Simulation summary

ErAgGe (P-62m) by HSE06 → S$_a$ (undoped, 300 K) -19 μV/K, S$_a$ (undoped, 600 K) -7 μV/K, S$_a$ (undoped, 900 K) 7 μV/K, Seebeck coefficient S$_c$ of the undoped material at 300 K -19 μV/K, Seebeck coefficient S$_c$ of the undoped material at 600 K -23 μV/K, Seebeck coefficient S$_c$ of the undoped material at 900 K -21 μV/K